Zr6Ir7Ga16 [Fm-3m, no. 225] was studied in r2SCAN meta-GGA, where its lowest plasmon equals 18.37 eV. A Ca–N defect pair (Ca_La–N_O) in rhombohedral LaAlO3 was studied in r2SCAN meta-GGA (remark: the host may rearrange around Ca_La–N_O(+1)), where its transition level above valence band (+2/+1) equals 0.55 eV and its transition level above valence band (+1/-1) equals 0.85 eV.